formula; space group; system; method; result
TaVN2; P-6m2; at 3 GPa; r²SCAN; density of states within about 0.2 eV of the Fermi energy 0.060 states/eV per atom
IrRh; P4/mmm; -2.25% biaxial strain in the (001) plane; LDA; "density of states within about 0.2 eV of the Fermi energy 1.122 states/eV per atom; mean Fermi velocity ⟨v_F⟩ 6.039 10⁵ m/s"